First-principles data

Task: estimate the r2SCAN on HSE06 geometries result for Hf on Al's site next to Zn on Al's site in wurtzite AlN in P63mc (charge +1, spin 1/2, about Cs symmetry, nucleus: Al with 4 N at 1.87 to 1.90 Å, 1.9 Å from the atom with the most spin) (remark: the isotropic part lacks core polarization).
Answer: ²⁷Al Fermi contact coupling A_iso -22.2 MHz and ²⁷Al anisotropic hyperfine constant b (A∥ = a + 2b) 0.80 MHz